Calculated properties

pair of neutral Ni and Ta atoms in vacuum, ΔE = E_pair − ΣE_atom, lowest electronic state identified by scalar-relativistic Hartree-Fock (remark: not checked against measurements; lacks spin-orbit coupling, which matters here) → two-body interaction energy at 1.6 Å separation 10.91 eV, two-body interaction energy at 1.8 Å separation 6.021 eV, two-body interaction energy at 2 Å separation 2.985 eV